| crystal | space group | method | remark | result |
|---|---|---|---|---|
| Ba3LuCrS6 | R-3c | r2SCAN+rVV10 | - | energy above the hull (EAH) 0.0 meV atom⁻¹; cohesive energy Ec 5.24 eV atom⁻¹; crystal density 5.03 g/cm³ |
| SrAgZn2Sn | Imm2, #44 | r2SCAN meta-GGA | - | real part of the dielectric function at 633 nm -3.7; imaginary part of the dielectric function at 633 nm 16 |
| SrPtWO6 | P312, #149 | r2SCAN meta-GGA | - | mean Bader charge on strontium atoms 1.72 e; mean Bader charge on platinum atoms 1.64 e; mean Bader charge on tungsten atoms 3.12 e; mean Bader charge on oxygen atoms -1.08 e |
| Hf2ZrNi4Bi2Sb2 | I-42m, #121 | r2SCAN meta-GGA | - | calculated spin-orbit-corrected direct band-gap energy 1.08 eV |
| CuCdVO4 | Cmcm | r2SCAN meta-GGA | - | density-of-states mass of conduction electrons 9.5 m_e; effective density of states for electrons at room temperature 7.4e+20 cm^-3; spacing of the two lowest CBs 0.09 eV; effective mass of holes 2.1 m_e; valence-band density-of-states effective mass 3.3 m_e; effective density of states for holes at room temperature 1.5e+20 cm^-3 |
| Tc3Ru | P63/mmc, #194 | r2SCAN meta-GGA | - | imaginary part of the interband dielectric function at 0.5 eV 118; imaginary part of the interband dielectric function at 0.75 eV 61; imaginary part of the interband dielectric function at 1 eV 42; imaginary part of the interband dielectric function at 1.25 eV 36; imaginary part of the interband dielectric function at 1.5 eV 31; imaginary part of the interband dielectric function at 2 eV 34 |
| CoNi2B | Cmcm, #63 | r2SCAN meta-GGA | metallic, and in good metals electrons carry most of the heat | Pugh ratio (K/G) 2.58; speed of sound (longitudinal) 6.48 km/s; shear sound velocity 3.28 km/s; mean sound velocity vm 3.67 km/s; Debye temp. 521 K; amorphous limit of the lattice thermal conductivity 1.6 W/mK |
| Rb3Pb2MnF9 | P-3m1, #164 | r2SCAN+U | - | energy above the hull (EAH) 46 meV atom⁻¹; crystal density 5.10 g/cm³; E_form (SOC) -2.733 eV atom⁻¹ |
| Sr2GaGeTe5 | Cmc21 | r2SCAN+rVV10 | - | Fermi-level DOS projected onto Sr 4d orbitals (per eV per Sr atom) 0.075; Fermi-level DOS projected onto Ga 4s orbitals (per eV per Ga atom) 0.039; Fermi-level DOS projected onto Ga 4p orbitals (per eV per Ga atom) 0.069; Fermi-level DOS projected onto Ge 4s orbitals (per eV per Ge atom) 0.39; Fermi-level DOS projected onto Ge 4p orbitals (per eV per Ge atom) 0.15; Fermi-level DOS projected onto Te 5s orbitals (per eV per Te atom) 0.008 |
| InGa | Pmmm | r2SCAN meta-GGA | - | lightness (L*) 96; a* (CIELAB colour) 0.00; CIELAB b* (+ yellow, − blue) 0.00; CIELAB chroma C* 0.00 |
| C12H13NO3S | P21, #4 | r2SCAN+rVV10 | - | energy above the hull (EAH) 178 meV atom⁻¹; cohesive energy Ec 4.89 eV atom⁻¹; crystal density 1.42 g/cm³ |
| La2CuAs3O | Pnma, #62 | r2SCAN meta-GGA | - | Fermi-level DOS projected onto La 5d orbitals (per eV per La atom) 0.052; Fermi-level DOS projected onto La 4f orbitals (per eV per La atom) 0.025; Fermi-level DOS projected onto Cu 3d orbitals (per eV per Cu atom) 0.085; Fermi-level DOS projected onto As 4s orbitals (per eV per As atom) 0.014; Fermi-level DOS projected onto As 4p orbitals (per eV per As atom) 0.14; Fermi-level DOS projected onto O 2p orbitals (per eV per O atom) 0.003 |
| RhAl5 | Pmma, #51 | r2SCAN meta-GGA | - | hyperbolic window width 0.00 eV; interband ε2 averaged over 800–2500 nm 48 |
| K2TlRuCl6 | P-1 | r2SCAN+rVV10 | - | energy above the hull (EAH) 47 meV atom⁻¹; cohesive energy Ec 3.35 eV atom⁻¹; crystal density 3.57 g/cm³; E_form (SOC) -1.460 eV atom⁻¹ |
| LaY2Ga4 | Immm, #71 | r2SCAN meta-GGA | - | real part of the dielectric function at 633 nm -1.4; imaginary part of the dielectric function at 633 nm 15 |
| Mn3PdP2 | Pmc21 | r2SCAN meta-GGA | - | magnetic moment at the Pd site 0.10 Bohr magnetons |
| NaBaAsS3 | P21/c | r2SCAN+rVV10 | - | S 3p-band center vs. VBM (occupied states) -1.83 eV |
| Ca2Au3ZnSn4 | P-4m2, #115 | r2SCAN meta-GGA | - | E_form -0.47 eV atom⁻¹ |
| Zr2Cr3Si | Cmcm, #63 | r2SCAN meta-GGA | - | shear modulus 71.9 GPa; Young's modulus (Y) 175 GPa; Poisson's ratio (μ) 0.22; crystal density 6.20 g/cm³; hydrostatic bulk modulus 104 GPa; universal anisotropy index A^U 0.14 |
| NaB13C2 | Imma, #74 | r2SCAN meta-GGA | - | EFG tensor eigenvalue Vzz for Na -0.77 ×10²¹ V/m²; Na quadrupolar asymmetry parameter ηQ 0.44; absolute value of the nuclear quadrupole coupling constant of sodium 1.95 MHz; highest Na NQR frequency 1.01 MHz; EFG tensor eigenvalue Vzz for C -1.68 ×10²¹ V/m²; C quadrupolar asymmetry parameter ηQ 0.24 |
| BiAuCl6 | P-1, #2 | HSE06 hybrid DFT | - | calculated bandgap energy 2.74 eV |
| CaCrP2O7 | P-1, #2 | r2SCAN+U shifted to the HSE06 gap | - | direct absorption onset at α = 1 μm⁻¹ 5.39 eV; calculated onset–gap separation (E_onset − E_gap) 0.72 eV; direct absorption onset at α = 10 μm⁻¹ 6.14 eV; α at 589 nm (direct transitions only) 0.00 per μm; photovoltaic efficiency limit of a 0.5 μm film from direct optical transitions 0.0 % |
| HfNb2C3 | Immm | r2SCAN meta-GGA | - | nearest-neighbour bond length d(Nb–C) 2.25 Å; nearest-neighbour bond length d(Hf–C) 2.26 Å |
| GdMgCu | P-62m, #189 | r2SCAN meta-GGA | - | gadolinium 5d occupation number per atom 2.5; Gd 5d-band center vs. EF (occupied states) -1.71 eV; gadolinium 4f occupation number per atom 7.0; Gd 4f-band center vs. EF (occupied states) -5.56 eV; copper 3d occupation number per atom 9.7; Cu 3d-band center vs. EF (occupied states) -3.12 eV |